| formula | symmetry | system | theory | remark | result | experiment |
|---|---|---|---|---|---|---|
| Zn2Ga3AlO8 (zinc gallium aluminum oxide) | R-3m | +1.8% shear strain between [1-100] and [0001] | r²SCAN | - | CBM effective mass 0.28 m_e | - |
| Al4ZrGeS10 | Amm2 | -0.5% biaxial strain in the (100) plane | MN12-SX | - | calculated E_g (direct) 1.383 eV | - |
| Fe2TeS6 | P42/mnm | - | HSEsol | - | total magnetic moment per atom 0.68 μ_B/atom | - |
| K2SrZn2S4 (potassium strontium zinc sulfide) | C2/m | - | MVS | - | CBM effective mass 0.34 m_e | - |
| CrV2MoO6 (chromium vanadium molybdenum oxide) | R3 | -0.8% biaxial strain in the (0001) plane | GGA-PBEsol | - | DOS near E_F (about ±0.2 eV) 0.584 states/eV per atom; spin polarization around the Fermi energy -11.97 %; largest local magnetic moment (spin contribution) 2.019 μB; energy relative to the unstrained structure 1.094 meV per atom; average in-plane stress (σ_xx + σ_yy)/2 (tensile > 0) -2.199 GPa | - |
| 2H-VS2 | - | - | r2SCAN+rVV10 | - | DOS near E_F (about ±0.2 eV) 0.177 states/eV per atom; spin polarization around the Fermi energy -47.94 %; largest local magnetic moment (spin contribution) 0.985 μB | - |
| NaLaZr2O6 (sodium lanthanum zirconium oxide) | R3 | - | HSE06 | - | calculated VBM–CBM gap 5.53 eV | - |
| Sc3Ga2Al3P8 (scandium gallium aluminum phosphide) | Cmm2 | -0.8% biaxial strain in the (001) plane | r²SCAN | - | hole effective mass (harmonic mean over directions) 1.357 m_e; energy relative to the unstrained structure 0.974 meV per atom; average in-plane stress (σ_xx + σ_yy)/2 (tensile > 0) -0.806 GPa | - |
| intermetallic V2CrIr9 | P4/mmm | - | r²SCAN | - | C33 558.3 GPa; C44 273.3 GPa; Poisson's ratio (Voigt–Reuss–Hill average) 0.223; v_L (polycrystal) 5.797 km s⁻¹; aggregate shear-wave velocity V_S 3.462 km s⁻¹; Debye temperature from elastic wave velocities 475.2 K | - |
| Ag2HgGeSe2Te2 | P1 | P1 order with 50% unlike pairs | PET-OMat-S (machine-learned potential) | - | K_0 28 GPa | - |
| Cu3Sc3SiSe8 | P-4 | - | HSE06 | - | calculated E_g (direct) 2.556 eV | - |
| Pt5CdSi (platinum cadmium silicide) | P4/mmm | - | optB88-vdW | - | K_0 189 GPa | - |
| Zn2Si2Bi3Sb | C2 | - | WC | - | calculated VBM–CBM gap 0.00 eV | - |
| CoCuAl | I4mm | - | HSE06 | doubtful: it includes the strain energy of another functional's geometry | formation energy per atom -0.03 eV per atom | - |
| ScTaCoSi2 | C2/m | on the lattice of ScZrCoSi2 | GGA-PBEsol | - | DOS near E_F (about ±0.2 eV) 0.724 states/eV per atom | - |
| MgZr2Mo | P4/mmm | +0.75% uniaxial strain along [001] | r2SCAN+rVV10 | - | DOS near E_F (about ±0.2 eV) 0.895 states/eV per atom; mean Fermi velocity ⟨v_F⟩ 3.360 10⁵ m/s; energy relative to the unstrained structure 0.180 meV per atom; uniaxial stress (tension positive) 0.413 GPa | - |
| BaSb3 (barium antimonide) | P2_1/c | at 2 GPa | HSE06 | - | calculated E_g (direct) 0.904 eV | - |
| C6N4 | P21/c | at 2 GPa | r2SCAN+D3(BJ) | - | calculated VBM–CBM gap 2.00 eV | - |
| B4AlP3As2 | Imm2 | - | PBE0 | - | calculated E_g (direct) 2.365 eV | - |
| Al3MoC4 (aluminum molybdenum carbide) | R-3m | - | BEEF-vdW | - | DOS near E_F (about ±0.2 eV) 0.410 states/eV per atom | - |
| MgPb3S3Se | R3m | - | BLYP | - | formation energy per atom -0.84 eV per atom | - |
| CsZn2I5 (cesium zinc iodide) | C2 | - | HSE06 | - | volume 45.2 Å³ per atom | - |
| ZrS2O8 | C2/m | on the lattice of PtS2O8 | r2SCAN+rVV10 | - | median energy of optical transitions 11.32 eV | - |
| anticotunnite Li2O | - | +1.5% uniaxial strain along [001], other dimensions held | HSE06+BSE | - | binding energy E_b of the lowest-energy direct exciton 0.934 eV; optical gap (lowest bright exciton) 6.424 eV; refractive index n at 589 nm with electron-hole interaction 1.811 | unstrained Li2O (cubic, Fm-3m): refractive index 1.644 (at 589 nm, 298 K) |